Simulation summary

PET-OMat-S (machine-learned potential) gives the Ni5SnAs2(0 0 1) surface in No. 71 (film thickness 11.1 Å) a γ_surf of 1.08 J/m2.